First-principles data

Al₃Li (Pm3̄m, No. 221), randomly distributed Al vacancies, 8% of Al sites, equivalent to 5.8 per 100 total lattice sites, no thermal vibrations, isotropic average
functional: LDA + Kubo-Greenwood on PBEsol geometries
remark: not checked against measurements
residual (zero-temperature) resistivity: 26.6 micro-ohm cm
ratio of residual resistivity ρ0 to defect content: 4.6 μΩ cm per % of sites

CuAl₂ (I4/mcm, No. 140), nitrogen atoms inserted at random interstitial positions, defect-to-lattice-site ratio 11.9:100, frozen ions, orientationally averaged
functional: LDA + Kubo-Greenwood on PBEsol geometries
remark: not checked against measurements; a cell changed shape, which a film might not allow
residual (zero-temperature) resistivity: 80.0 micro-ohm cm
ratio of residual resistivity ρ0 to defect content: 6.7 μΩ cm per % of sites

ZrSi₂ (Cmcm, No. 63), Zr randomly substituted for Si, 4% of Si sites, equivalent to 2.9 per 100 total lattice sites, no thermal vibrations, isotropic average
functional: PBEsol + Kubo-Greenwood
remark: not checked against measurements; many defects may have changed form on relaxing
residual (zero-temperature) resistivity: 144 micro-ohm cm
ratio of residual resistivity ρ0 to defect content: 49 μΩ cm per % of sites

Mo3Al (Pm-3n), randomly placed Al vacancies, 3.1 per 100 lattice sites, or 12% of the Al sites, atoms at rest, averaged over directions
functional: PBEsol + Kubo-Greenwood
remark: not checked against measurements; the extrapolation to zero broadening is over 20% unsure; may be somewhat high, as the method gives the perfect crystal a resistivity too
residual (zero-temperature) resistivity: 23.0 micro-ohm cm
ratio of residual resistivity ρ0 to defect content: 7.4 μΩ cm per % of sites

IrAl (Pm3̄m, No. 221), oxygen atoms inserted at random interstitial positions, defect-to-lattice-site ratio 2.8:100, frozen ions, orientationally averaged
functional: PBEsol + Kubo-Greenwood
remark: not checked against measurements; spin-orbit coupling, which is left out, would probably raise it
residual (zero-temperature) resistivity: 90.9 micro-ohm cm
ratio of residual resistivity ρ0 to defect content: 32 μΩ cm per % of sites

Ti (P6₃/mmc, No. 194), boron atoms inserted at random interstitial positions, defect-to-lattice-site ratio 6.2:100, frozen ions, orientationally averaged
functional: PBEsol + Kubo-Greenwood
remark: not checked against measurements
residual (zero-temperature) resistivity: 141 micro-ohm cm
ratio of residual resistivity ρ0 to defect content: 23 μΩ cm per % of sites

OsSi as a non-crystalline solid, melt-quenched, frozen ions
functional: LDA + Kubo-Greenwood on PBEsol geometries
remark: the same calculation in r2SCAN missed its lab check on glasses; the true value may be far higher, owing to localization; not fully relaxed; a learned potential made the glass
ρ(T → 0): 351 micro-ohm cm

Cu (Fm-3m), randomly placed Al atoms on Cu sites, 5.8 per 100 lattice sites, atoms at rest, averaged over directions
functional: LDA + Kubo-Greenwood on PBEsol geometries
remark: not checked against measurements
residual (zero-temperature) resistivity: 4.8 micro-ohm cm
ratio of residual resistivity ρ0 to defect content: 0.83 μΩ cm per % of sites

Mo3Si (Pm-3n), randomly placed Si vacancies, 6.2 per 100 lattice sites, or 25% of the Si sites, atoms at rest, averaged over directions
functional: r²SCAN + Kubo-Greenwood on PBEsol geometries
remark: not checked against measurements; the extrapolation to zero broadening is over 20% unsure
residual (zero-temperature) resistivity: 45.4 micro-ohm cm
ratio of residual resistivity ρ0 to defect content: 7.3 μΩ cm per % of sites

Ru₆₅O₃₅ as a non-crystalline solid, melt-quenched, frozen ions
functional: PBEsol + Kubo-Greenwood
remark: the same calculation in r2SCAN missed its lab check on glasses; not fully relaxed; a learned potential made the glass
ρ(T → 0): 161 micro-ohm cm

HfN (Fm-3m), randomly placed B atoms on N sites, 2.9 per 100 lattice sites, or 6% of the N sites, atoms at rest, averaged over directions
functional: PBEsol + Kubo-Greenwood
remark: not checked against measurements
residual (zero-temperature) resistivity: 4.8 micro-ohm cm
ratio of residual resistivity ρ0 to defect content: 1.7 μΩ cm per % of sites

TaSi2 (P6222), randomly placed interstitial O atoms, 12.2 per 100 lattice sites, atoms at rest, averaged over directions
functional: LDA + Kubo-Greenwood on PBEsol geometries
remark: not checked against measurements; the interstitials may not be on their most stable site; another site could change it twofold or more
residual (zero-temperature) resistivity: 257 micro-ohm cm
ratio of residual resistivity ρ0 to defect content: 21 μΩ cm per % of sites

CoAl (Pm-3m), randomly placed interstitial O atoms, 2.8 per 100 lattice sites, atoms at rest, averaged over directions
functional: r²SCAN + Kubo-Greenwood on PBEsol geometries
remark: not checked against measurements; the extrapolation to zero broadening is over 20% unsure; the interstitials may not be on their most stable site; another site could change it twofold or more
residual (zero-temperature) resistivity: 117 micro-ohm cm
ratio of residual resistivity ρ0 to defect content: 41 μΩ cm per % of sites

Ta (Im3̄m, No. 229), hydrogen atoms inserted at random interstitial positions, defect-to-lattice-site ratio 3.0:100, frozen ions, orientationally averaged
functional: r²SCAN + Kubo-Greenwood on PBEsol geometries
remark: not checked against measurements
residual (zero-temperature) resistivity: 2.3 micro-ohm cm
ratio of residual resistivity ρ0 to defect content: 0.77 μΩ cm per % of sites

RuAl (Pm3̄m, No. 221), Cl randomly substituted for Ru, 12% of Ru sites, equivalent to 6.1 per 100 total lattice sites, no thermal vibrations, isotropic average
functional: r²SCAN + Kubo-Greenwood on PBEsol geometries
remark: not checked against measurements; many defects may have changed form on relaxing
residual (zero-temperature) resistivity: 138 micro-ohm cm
ratio of residual resistivity ρ0 to defect content: 23 μΩ cm per % of sites

NiAl (Pm3̄m, No. 221), anti-site disordering, LRO parameter 0.91, ordered = 1, random = 0, no phonons, orientation-averaged
functional: LDA + Kubo-Greenwood on PBEsol geometries
remark: not checked against measurements
residual (zero-temperature) resistivity: 15.2 micro-ohm cm

TaC (Fm3̄m, No. 225), Al randomly substituted for Ta, 6% of Ta sites, equivalent to 2.9 per 100 total lattice sites, no thermal vibrations, isotropic average
functional: r²SCAN + Kubo-Greenwood on PBEsol geometries
remark: not checked against measurements; over 15% unsure, as the sampled cells differ
residual (zero-temperature) resistivity: 12.0 micro-ohm cm
ratio of residual resistivity ρ0 to defect content: 4.2 μΩ cm per % of sites

Cu₈₀P₂₀ as a non-crystalline solid, melt-quenched, frozen ions
functional: PBEsol + Kubo-Greenwood
remark: the same calculation in r2SCAN missed its lab check on glasses; a learned potential made the glass
ρ(T → 0): 141 micro-ohm cm

RhAl (Pm3̄m, No. 221), Rh randomly substituted for Al, 12% of Al sites, equivalent to 6.1 per 100 total lattice sites, no thermal vibrations, isotropic average
functional: PBEsol + Kubo-Greenwood
remark: not checked against measurements
residual (zero-temperature) resistivity: 173 micro-ohm cm
ratio of residual resistivity ρ0 to defect content: 28 μΩ cm per % of sites

TiSi (Pnma), antisite disorder, long-range order parameter 0.75, where 1 is ordered and 0 random, atoms at rest, averaged over directions
functional: PBEsol + Kubo-Greenwood
remark: not checked against measurements; may be somewhat high, as the method gives the perfect crystal a resistivity too; the host has few or slow carriers, so it may be off severalfold; run without spin, though such a defect may be magnetic; the lattice partly rebuilt itself on relaxing; a cell changed shape, which a film might not allow
residual (zero-temperature) resistivity: 185 micro-ohm cm

HfAl (Cmcm, No. 63), Hf randomly substituted for Al, 12% of Al sites, equivalent to 6.2 per 100 total lattice sites, no thermal vibrations, isotropic average
functional: PBEsol + Kubo-Greenwood
remark: not checked against measurements
residual (zero-temperature) resistivity: 118 micro-ohm cm
ratio of residual resistivity ρ0 to defect content: 19 μΩ cm per % of sites

W (Im3̄m, No. 229), carbon atoms inserted at random interstitial positions, defect-to-lattice-site ratio 12.0:100, frozen ions, orientationally averaged
functional: LDA + Kubo-Greenwood on PBEsol geometries
remark: not checked against measurements; spin-orbit coupling, which is left out, would probably raise it
residual (zero-temperature) resistivity: 61.7 micro-ohm cm
ratio of residual resistivity ρ0 to defect content: 5.1 μΩ cm per % of sites

AuAl₂ (Fm3̄m, No. 225), Au randomly substituted for Al, 9% of Al sites, equivalent to 5.8 per 100 total lattice sites, no thermal vibrations, isotropic average
functional: r²SCAN + Kubo-Greenwood on PBEsol geometries
remark: not checked against measurements; spin-orbit coupling, which is left out, would probably raise it
residual (zero-temperature) resistivity: 18.8 micro-ohm cm
ratio of residual resistivity ρ0 to defect content: 3.2 μΩ cm per % of sites

Al₄Ca (I4/mmm, No. 139), Al randomly substituted for Ca, 30% of Ca sites, equivalent to 6.0 per 100 total lattice sites, no thermal vibrations, isotropic average
functional: PBEsol + Kubo-Greenwood
remark: not checked against measurements; the lattice partly rebuilt itself on relaxing; a cell changed shape, which a film might not allow
residual (zero-temperature) resistivity: 59.5 micro-ohm cm
ratio of residual resistivity ρ0 to defect content: 9.9 μΩ cm per % of sites

Al₃Nb (I4/mmm, No. 139), anti-site disordering, D0_22 structure, long-range order parameter S = 0.89 (1 = ordered, 0 = random), static lattice, orientationally averaged
functional: PBEsol + Kubo-Greenwood
remark: not checked against measurements; the true value may be far higher, owing to localization; may be somewhat high, as the method gives the perfect crystal a resistivity too; the host has few or slow carriers, so it may be off severalfold
residual (zero-temperature) resistivity: 348 micro-ohm cm

Ru2Al3 (I4/mmm), antisite disorder, long-range order parameter 0.90, where 1 is ordered and 0 random, atoms at rest, averaged over directions
functional: PBEsol + Kubo-Greenwood
remark: not checked against measurements; run without spin, though such a defect may be magnetic
residual (zero-temperature) resistivity: 202 micro-ohm cm

TiSi₂ (Fddd, No. 70), hydrogen atoms inserted at random interstitial positions, defect-to-lattice-site ratio 2.9:100, frozen ions, orientationally averaged
functional: r²SCAN + Kubo-Greenwood on PBEsol geometries
remark: not checked against measurements; the extrapolation to zero broadening is over 20% unsure; may be somewhat high, as the method gives the perfect crystal a resistivity too
residual (zero-temperature) resistivity: 4.1 micro-ohm cm
ratio of residual resistivity ρ0 to defect content: 1.4 μΩ cm per % of sites

Ru₂Si (Pnma, No. 62), randomly distributed Si vacancies, 19% of Si sites, equivalent to 6.2 per 100 total lattice sites, no thermal vibrations, isotropic average
functional: PBEsol + Kubo-Greenwood
remark: not checked against measurements; many defects may have changed form on relaxing; a cell changed shape, which a film might not allow; not fully relaxed
residual (zero-temperature) resistivity: 124 micro-ohm cm
ratio of residual resistivity ρ0 to defect content: 20 μΩ cm per % of sites

MoSi₂ (I4/mmm, No. 139), Mo randomly substituted for Si, 18% of Si sites, equivalent to 12.2 per 100 total lattice sites, no thermal vibrations, isotropic average
functional: PBEsol + Kubo-Greenwood
remark: not checked against measurements; the true value may be far higher, owing to localization; the host has few or slow carriers, so it may be off severalfold; run without spin, though such a defect may be magnetic; a cell changed shape, which a film might not allow
residual (zero-temperature) resistivity: 317 micro-ohm cm
ratio of residual resistivity ρ0 to defect content: 26 μΩ cm per % of sites

VSi₂ (P6₂22, No. 180), Si randomly substituted for V, 37% of V sites, equivalent to 12.2 per 100 total lattice sites, no thermal vibrations, isotropic average
functional: LDA + Kubo-Greenwood on PBEsol geometries
remark: not checked against measurements; the host has few or slow carriers, so it may be off severalfold; the lattice partly rebuilt itself on relaxing; not fully relaxed
residual (zero-temperature) resistivity: 175 micro-ohm cm
ratio of residual resistivity ρ0 to defect content: 14 μΩ cm per % of sites

Al₃Hf (I4/mmm, No. 139), Hf randomly substituted for Al, D0₂₂ structure, 6.2 defects per 100 lattice sites, i.e. 8% of the Al sublattice, static lattice, directionally averaged
functional: LDA + Kubo-Greenwood on PBEsol geometries
remark: not checked against measurements; spin-orbit coupling, which is left out, would probably raise it
residual (zero-temperature) resistivity: 145 micro-ohm cm
ratio of residual resistivity ρ0 to defect content: 23 μΩ cm per % of sites

Al3Sc (Pm-3m), randomly placed interstitial O atoms, 12.0 per 100 lattice sites, atoms at rest, averaged over directions
functional: r²SCAN + Kubo-Greenwood on PBEsol geometries
remark: not checked against measurements
residual (zero-temperature) resistivity: 156 micro-ohm cm
ratio of residual resistivity ρ0 to defect content: 13 μΩ cm per % of sites